DFT results

Task: estimate the HSE result for the Ag$_\text{i}$ defect in zinc-blende AlP (Δμ$_i$ = 0 for all elements, relative to the elemental phases) (remark: a lower state may be missing; not checked against measurements).
Answer: formation energy with the Fermi level at midgap 1.90 eV, q minimizing the formation energy E$_f$(q) at E$_F$ = E$_g$/2 above the VBM 1 e and energy of formation for net charge +1 with the electron chemical potential at the VBM 0.76 eV

Task: estimate the ωB97X-D3(BJ) result for the TS of the protolysis BCl$_3$(g) + PH$_3$(g) → BCl$_2$PH$_2$(g) + HCl(g) (singlet pathway).
Answer: imaginary frequency ν‡ (absolute value) 1098 cm^-1 and sum of Hirshfeld atomic charges Σq over the fragment from reactant 1 -0.25 e